Within PBEsol on HSE06 geometries, a complex of Si-site Ti and Si-site Be in 4H-SiC (4H polytype, charge -1, spin 1/2, on the hexagonal site of Si and the quasi-cubic site of Si, about C1 symmetry, nucleus: C with 4 Si at 1.88 to 1.90 Å, 2.96 Å from the atom with the most spin) is found to have a carbon-13 contact hyperfine coupling of 9.13 MHz, a b(¹³C) (where A∥ = a + 2b) of 4.73 MHz and an atomic spin population (Voronoi partitioning) of 0.044 electrons.

Within r2SCAN on HSE06 geometries, a complex of O at a substitutional site and Be at a substitutional site in C [Fd-3m] (charge +1, spin 1/2, about Cs symmetry, nucleus: C with 3 C at 1.50 to 1.51 Å and 1 Be at 1.75 Å, with the most spin) (remark: in a test radical the isotropic part was over 25% off the all-electron value) is found to have a carbon-13 contact hyperfine coupling of 67.2 MHz and a b(¹³C) (where A∥ = a + 2b) of 33.0 MHz.